PET-MAD-S 1.6 (machine-learned potential) run on ZrTiSi4 (space group Pmmn), (010) surface, 5.4 Å film finished: surface energy γ = 1.83 J m⁻²
SevenNet-0 (machine-learned potential) run on PtCuAl4 (100) (space group I422, #97), 6.1 Å film finished: surface energy γ = 1.09 J m⁻²
DFT (LDA) run on ordered Ge0.5Si0.5O2 (010) (space group Cmmm, #65), 6.1 Å film (remark: doubtful: it includes the strain energy of another functional's geometry) finished: surface energy γ = 1.28 J m⁻²
DFT-PBEsol run on NiCu (11-20) (space group P-6m2, #187), 4.9 Å film finished: surface energy γ = 2.39 J m⁻²
MACE-MPA-0 (machine-learned potential) run on CrAu4 (110) (space group I4/m, #87), 9.2 Å film finished: surface energy γ = 0.97 J m⁻²
PET-OMAD-S (machine-learned potential) run on AuCuGe2 (10-10) (space group P-3m1, #164), 6.9 Å film finished: surface energy γ = 0.78 J m⁻²
DFT-PBEsol run on bcc V (110), 8.5 Å film (remark: doubtful: it includes the strain energy of another functional's geometry) finished: surface energy γ = 2.60 J m⁻² [expt.: V (bcc, Im-3m): mean surface energy = 2.5 J/m²]
RPBE run on ScHfSi (space group P63/mmc), (11-20) surface, 4.7 Å film (remark: doubtful: it includes the strain energy of another functional's geometry) finished: surface energy γ = 1.02 J m⁻²
vdW-DF run on ZrO2 (100) (space group P42/nmc, #137), 3.6 Å film finished: surface energy γ = 0.96 J m⁻² [expt.: ZrO2 (tetragonal, P42/nmc): mean surface energy = 0.9 J/m² (nanostructure, surface enthalpy, nanocrystalline samples, area from XRD crystallite size, oxide melt solution calorimetry)]
MACE-MPA-0 (machine-learned potential) run on zircon-type BNbO4 (110), 4.4 Å film finished: surface energy γ = 1.26 J m⁻²
DFT-PBEsol run on Pt3Al (space group I4/mcm), (101) surface, 4.5 Å film finished: surface energy γ = 1.96 J m⁻²
MACE-MPA-0 (machine-learned potential) run on ZrHf3O8 (space group Cmmm), (010) surface, 3.5 Å film finished: surface energy γ = 1.58 J m⁻²
RPBE run on HfNi2Si2 (100) (space group I4/mmm, #139), 5.6 Å film (remark: doubtful: it includes the strain energy of another functional's geometry) finished: surface energy γ = 2.03 J m⁻²
DFT-PBE run on α-Pt2Si (100), 9.9 Å film finished: surface energy γ = 1.51 J m⁻²
DFT-PBE run on NiB (space group Cmcm), (001) surface, 4.5 Å film finished: surface energy γ = 2.48 J m⁻²
DFT-PBE run on MnP-type PdSi (001), 15.4 Å film finished: surface energy γ = 1.51 J m⁻²
r2SCAN+SOC run on TaNbP2 (space group Pc), (010) surface, 4.7 Å film (remark: doubtful: it includes the strain energy of another functional's geometry) finished: surface energy γ = 2.10 J m⁻²
MEAM (force field) run on MnCo (110) (space group Pm-3m, #221), 4.0 Å film finished: surface energy γ = 1.65 J m⁻²
DFT-PBEsol run on MgHf2N3I (space group P4/mmm), (110) surface, 11.2 Å film (remark: doubtful: it includes the strain energy of another functional's geometry) finished: surface energy γ = 0.83 J m⁻²
PET-MAD-S 1.6 (machine-learned potential) run on CaZrAl2Pb2 (100) (space group I4mm, #107), 6.4 Å film finished: surface energy γ = 0.95 J m⁻²
PET-OMat-S (machine-learned potential) run on ordered GeS0.2Te0.8 (010) (space group Cm, #8), 6.1 Å film finished: surface energy γ = 0.34 J m⁻²
LDA (VWN) run on fcc Ni (111), 12.2 Å film (remark: doubtful: it includes the strain energy of another functional's geometry) finished: surface energy γ = 2.49 J m⁻² [expt.: Ni (Fm-3m): mean surface energy = 1.9 J/m²]
DFT (LDA) run on Fe2PtNi (space group Pmmm), (110) surface, 4.2 Å film (remark: doubtful: it includes the strain energy of another functional's geometry) finished: surface energy γ = 2.73 J m⁻²
MACE-MPA-0 (machine-learned potential) run on ordered Mg0.5Zn0.5Te (100) (space group Pmn21, #31), 8.9 Å film finished: surface energy γ = 0.20 J m⁻²